amorphous InGaZnO4 of low density (5.24 g/cm³), O atom (bonded to 1 In, 1 Ga and 1 Zn at 1.87 to 2.10 Å), defect-free, quenched sample 4 by r2SCAN with semicore states (remark: such values missed their lab check; a learned potential made the glass) => NQCC C_Q for ¹⁷O 4.28 MHz
single Co atom on unsupported pristine trigonal-prismatic (1H) monolayer WSe2 at 2% equibiaxial tensile strain by RPBE on r2SCAN+rVV10 geometries (remark: not checked against measurements) => barrier to cross the sheet from its most stable binding site 0.73 eV
bcc Mo(211) with an ordered adlayer of one H atom per primitive surface cell, 1×1 lateral periodicity by LAK + Boltzmann transport (remark: the same calculation in r2SCAN missed its lab check; the layer's order was imposed; the layer has no moiré or disorder to scatter from) => diffuse scattering fraction 1 - p (0 for specular scattering) 0.385, resistivity increase due to surface scattering times film thickness, per surface, for thick films, averaged over the direction of current flow 4.57 μΩ cm nm, thickness-normalised excess resistivity Δρ·d for one surface of a thick film, current in the [1-1-1] direction 4.00 μΩ cm nm, thickness-normalised excess resistivity Δρ·d for one surface of a thick film, current in the [01-1] direction 5.14 μΩ cm nm
gas-phase ligand exchange MoO2(acac)2 + AlH3 → MoH(O)2(acac) + AlH2(acac), acac: acetylacetonate by ωB97X-D3(BJ) => Mo-H bond length in the first product (bond formed by the reaction) 1.70 angstrom, Mayer's bond order for the new molybdenum-hydrogen bond in the first-listed product 0.92, q_Mo (Hirshfeld, product 1) 0.86 e, Al-O bond length in the second product (bond formed by the reaction) 1.84 angstrom, MBO(Al–O) for the new bond in the second product 1.38, charge on the aluminum centre in the second product by Hirshfeld partitioning 0.41 e
gas-phase dissociation NEtMe → MeN=CH2 + CH3, parent molecule: ethylmethylaminyl radical by ωB97M-V//ωB97X-D3(BJ) (remark: not checked against measurements) => bond dissociation energy at 0 K 1.04 eV
first intermediate in the aqueous cleavage of the Si-Si bond of Si(SiH3)F2-SiH3 (a cluster model of silicon) by HF with acetic acid, 3 further explicit waters, etchant at 1 mol/L, its parts already together, associative path; at this point: adduct by B3LYP-D4/C-PCM => Si–Si(leaving group) distance 2.350 angstrom
clean Ru(0001), reaction RuO4 → RuO3* + O* at a full inhibitor layer of benzotriazole (bound by benzotriazole → C6H5N3*; 1.9 per nm²), less one molecule per cell,, 1.57 nm² supercell by r2SCAN+rVV10 (remark: not checked against measurements) => energy of the adsorbed products relative to the separated reactants -5.20 eV
the aqueous cleavage of the Si-N bond of Si(NH2)3-N(SiH3)2 (a cluster model of silicon nitride) by water (helped by ethylenediamine), 3 further explicit waters, etchant at 1 mol/L, associative path by LC-ωPBE-D3(BJ)/SMD//B3LYP-D4 (remark: this method missed its lab check; the change with temperature is unreliable; probably overstates the barrier, as another protonated group would leave first; ωB97M-V's Si-N barriers are far below those from measured etch rates) => log10 k (Eyring, per bond, k in s⁻¹, 80 °C, 1 M etchant) -1.1
gaseous RhCp(C4H6), name: (butadiene)(cyclopentadienyl)rhodium by binary-encounter-Bethe (BEB) theory on Hartree-Fock orbitals with an ωB97M-V threshold (remark: not checked against measurements; Hartree-Fock's electronic state may differ from DFT's) => maximum of the total ionization cross section σ_ion(E) for electron collisions 25.7 Å², energy of the electron-impact ionisation cross-section maximum 75 eV
CH3NCH2_ads on nickel (111) by detailed balance with unit sticking on r2SCAN+rVV10//rev-vdW-DF2 (remark: the same calculation in rev-vdW-DF2 missed its lab check on binding energies) => log10(k_des/s⁻¹) at 200 °C 2.1, log10(k_des/s⁻¹) at 300 °C 4.8, log10(k_des/s⁻¹) at 400 °C 6.6
reaction cyclo[CH(SiCl2)CHCHCHCH]* → (Cp)* + SiCl2* on Si-terminated NbSi2(10-12) by r2SCAN+rVV10//rev-vdW-DF2 (remark: not checked against measurements) => reaction energy with each species adsorbed separately 0.25 eV
quartz (SiO2) (P3_221), gallium-hydrogen pair (Ga_Si–H_i), net magnetization 1 μB (q = -1), 0 μB (q = -2), metastable geometry for q = -1 by DFT-HSE06 (remark: one charge is never the lowest (negative U); the pair isn't bound at some charges; one vibration describes it poorly; such barriers missed their lab check, and real ones can be far lower) => classical electron capture barrier at charge -1 from the configuration coordinate diagram 0.04 eV, Marcus activation energy for electron capture by the defect in charge state -1 0.01 eV, nonradiative hole capture barrier in the Marcus approximation, charge state -2 before capture 1.02 eV
cyclo[CCHCHCHCH]* + O* → cyclo[CCCHCHCH]* + OH* on Rh(211) by rev-vdW-DF2 (remark: this method missed its lab check) => E_a relative to separately adsorbed reactants 1.50 eV
pristine monoclinic HfO2(-111), Cl atom (in Cl4Si2; bonded to Si; one of 2 alike) of reacted Si2Cl6 (split into Cl4Si2 (on Hf and O) and 2 × Cl (on Hf)), adsorbed at an areal density of 0.76/nm² by r2SCAN+rVV10 (remark: other products may be lower) => chlorine–silicon bond length 2.02 angstrom, vertical position with respect to the top non-H surface atom prior to adsorption 3.0 angstrom
reaction Hf(N(CH3)2)N* → Hf(N(CH3)2)* + N* on Hf/N-terminated HfN(100) by harmonic transition-state theory on optB88-vdW//rev-vdW-DF2 (remark: the same calculation in rev-vdW-DF2 missed its lab check on barriers; the program warned about an electronic state; the saddle has no imaginary mode on a rigid slab) => log10 k_fwd (s⁻¹) at 200 °C -15.3, log10 k_fwd (s⁻¹) at 300 °C -10.2, log10 k_fwd (s⁻¹) at 400 °C -6.6, log10 of the reverse rate constant in s⁻¹ at 300 °C, per site at unit coverages 13.1
gas-phase dissociation GeCl3(acac) → GeCl2(acac) + Cl, acac: acetylacetonato by PBE0-D3(BJ)//ωB97X-D3(BJ) (remark: not checked against measurements) => bond dissociation energy at 0 K 3.37 eV
amorphous-Al2O3/SnO(001) stack, Sn atom (bonded to 4 O at 2.13 to 2.23 Å and 1 Al at 2.96 Å; 1.9 Å into the SnO from the interface) in a stack by r2SCAN ΔSCF on HSE06+D3(BJ) geometries (remark: atoms' shifts narrowly missed their lab check; one small model of the interface) => Sn 3d core-level shift with respect to the mean binding energy in the SnO interior -0.04 eV
SiO2/Si0.75Ge0.25(001) interface with the Si0.75Ge0.25 strained to Si, Si dangling bond (backed by two Si and one Ge, a centre of the Pb family) near the interface, 0.9 Å into the Si0.75Ge0.25 from interface 1, total charge 0, reaction: Si• + HF → Si-F + H by HSE06 + transition-state theory with a kT/h prefactor (remark: one path at one site in one model; the released atom ends up bonded, not free; not checked against measurements) => log10 of the zero-point-energy-corrected forward reaction frequency in Hz (s⁻¹) at 125 °C -3.8, log10 of the zero-point-energy-corrected forward reaction frequency in Hz (s⁻¹) at 400 °C 3.3
α-Al2O3, magnesium-vacancy pair (Mg_Al–V_O), ground-state configuration in each charge state by DFT-r2SCAN (remark: not checked against measurements) => relaxation volume in charge state 0 3.4 Å3
monoclinic (P21/c) HfO2 with V on 12.5% of cation sites and N on 6.25% of anion sites, relaxed lattice parameters and positions (zero stress), one Hf28V4O60N4 SQS, no configurational averaging by DFT-PBEsol (remark: not checked against measurements) => shortest edge length of the pseudo-cubic unit cell 5.069 angstrom, second-longest pseudocubic lattice parameter 5.135 angstrom, max(a_pc, b_pc, c_pc) 5.271 angstrom
(111)-oriented bixbyite In2O3 with 5.1 oxygen atoms per nm² of its clean surface exchanged for bromine at 2 Br per O, removal of one surface atom as InBr3(g), 1.78 nm² surface cell by HSE06//r2SCAN+rVV10 (remark: not checked against measurements; a rebuilt layer, which a real surface needn't reach; an upper bound) => lowest removal energy found among the sites, with any ligands supplied by the surface 0.34 eV
clean W(110), isopropoxodimethylaluminium adsorbed on a full inhibitor layer of acetylacetone (enol) (bound by Hacac → C5H7O2* + ½ H2; 2.7 per nm²), supercell area 1.48 nm², p_gas = 10 Pa by transition-state theory on r2SCAN+rVV10 (remark: not checked against measurements; with estimated vibrations) => log10 of the equilibrium fractional coverage of the molecular (non-dissociated) precursor state at 250 °C, ignoring its reactions -8.6
alpha-Ga2O3 (R-3c), interstitial phosphorus by HSE06 + a hydrogenic model with r2SCAN's band mass (remark: a lower state may be missing; the host's gap may be too narrow; this method missed its lab check) => charge-state transition level (+/0) referenced to the VBM 4.62 eV, charge-state transition level (+/0) under the CBM 0.02 eV
otherwise unpassivated Si(001)-2×1 surface, band of the Ge-H stretch of GeH bonded to three Si (2 modes per cell) at the reacting site before the step H* + H* → H2(g) (at neighbouring atoms of two dimers in one row (Ge-H and Ge-H)), cell area 2.4 nm² by r2SCAN+rVV10 => average length of the stretching bonds 1.538 angstrom, Cartesian IFC between the bonded atoms in the bond direction 15.2 eV/Å²
gas-phase reaction Hf(CH3O)3Cp + SiH3NHSiH3 → Hf(N(SiH3)2)(CH3O)3 + CpH, second reactant: a molecular model of an imide bridge; surface modeled: silicon nitride by r2SCAN-D4//ωB97X-D3(BJ) (remark: not checked against measurements) => enthalpy of reaction at 298 K 46.1 kJ mol⁻¹
electron-induced heterolytic cleavage BHFCl → BHF⁺ + Cl⁻ in the gas phase by CCSD(T)//ωB97X-D3(BJ) (remark: not checked against measurements) => 0 K thermochemical limit for the reaction 9.67 eV
Pt (Fm-3m), sheared along [11-2] on (111), cell otherwise free to relax by DFT-r2SCAN (remark: a lower, probably false magnetic state was set aside; run without spin, though a magnetic state lies lower at the highest stress) => separation of the neighboring platinum atoms pulled apart most when sheared to 5.2% strain 2.871 angstrom, separation of the neighboring platinum atoms pulled apart most when sheared to 7% strain 2.903 angstrom, separation of the neighboring platinum atoms pulled apart most when sheared to 10.5% strain 2.964 angstrom
gas-phase reaction W(NtBu)2(NMe2)2 + H2O → W(NtBu)2(NMe2)(OH) + HNMe2 by ωB97M(2)//PBE0-D3(BJ) (remark: not checked against measurements; the barrier from the reactants' complex may be much higher) => enthalpy of activation, ΔH‡, at T = 298 K for a single step, with separated reactants as the zero of enthalpy 21.8 kJ mol⁻¹
H⁺ bonded to N at the 180° (10-10) domain wall in wurtzite GaN, IDB* zigzag wall, q = +1, 99 Å² of wall per defect, wall kept planar as it moves by r2SCAN on r2SCAN+rVV10 geometries (remark: not checked against measurements) => domain-wall motion barrier without the defect, for the same wall area 3.418 eV
one Cr atom on substrate-free monolayer 1H-MoTe2 with an isolated O_Te point defect in the top Te sublayer by r2SCAN+rVV10 (remark: not checked against measurements; assumes that the spin changes freely) => barrier to cross the sheet from its most stable binding site 1.60 eV
amorphous Ta2O5 surface with an OH density of 4.7 nm⁻², reaction O-H* + HfCl4 → O-HfCl3* + HCl at a full inhibitor layer of aniline (bound by aniline + OH* → C6H6N* + H2O; 3.9 per nm²), less one molecule per cell,, supercell area 1.27 nm², p_gas = 10 Pa by transition-state theory on rev-vdW-DF2//r2SCAN+rVV10 (remark: not checked against measurements; one patch of a glass that a learned potential made; the slab has a lower form; with estimated vibrations) => log10 of the net rate per site in s⁻¹ at 150 °C, for this reaction in the absence of competing ones 0.3, log10 of the net rate per site in s⁻¹ at 250 °C, for this reaction in the absence of competing ones 0.1, log10 of the net rate per site in s⁻¹ at 350 °C, for this reaction in the absence of competing ones -0.1
α-Ti (P63/mmc), interstitial H, in the lowest form on its migration path by RPBE (remark: a rival form or path lies close; the same calculation in PBEsol missed its lab check) => lowest principal elastic dipole moment (positive sign: defect expands the lattice) 1.0 eV, intermediate principal elastic dipole component (sign convention: positive = expansive) 1.0 eV, largest eigenvalue of the defect force-dipole tensor (positive when the defect expands the lattice) 1.3 eV